Simulation summary

Within hybrid DFT (HSE06), a onefold-coordinated O dangling bond (one Si neighbour) near the interface of SiO2 on Si(001), model 3 (5.4 Å deep in a-SiO2, measured from interface 1) (remark: one site in one model; one charge is only metastable; this method missed its lab check) is found to have a defect level (0/-1) above EV of silicon of -0.10 eV, an EC − Et (0/-1, Si) of 1.23 eV, a trap energy ET − EV for the 0/-1 transition, with respect to the a-SiO2 valence band of 3.66 eV and an E_CBM(a-SiO2) − ε(0/-1) of 3.81 eV.